a Si dangling bond (backed by three O) with Al in place of the Si near the interface of SiO2 on Si(110) (z = 4.3 Å into amorphous SiO2, with z = 0 at interface 2) was studied in HISS (remark: one site in one model; shallow levels aren't counted), where its q for all EF within the Si band gap equals 0.00 e.